Crystal  System  Method  Result
pair of neutral S and Ru atoms in vacuum  lowest-lying state found, unrestricted orbitals  scalar-relativistic r2SCAN  number of unpaired electrons (n$_α$ − n$_β$) at r = 0.7 Å 0.00; number of unpaired electrons (n$_α$ − n$_β$) at r = 0.8 Å 2; number of unpaired electrons (n$_α$ − n$_β$) at r = 0.9 Å 2; number of unpaired electrons (n$_α$ − n$_β$) at r = 1 Å 2; number of unpaired electrons (n$_α$ − n$_β$) at r = 1.1 Å 2; number of unpaired electrons (n$_α$ − n$_β$) at r = 1.2 Å 2
gaseous CrO2F⁻  triplet, anion of: fluorodioxochromium  ωB97X-D3(BJ)  q$_{Hirshfeld}$(Cr) 0.51 e; Hirshfeld atomic charge of each O -0.55 e; q$_{Hirshfeld}$(F) -0.42 e; Hirshfeld spin population on the Cr atom 2.04; Hirshfeld spin on each O -0.05; Hirshfeld spin population on the F atom 0.06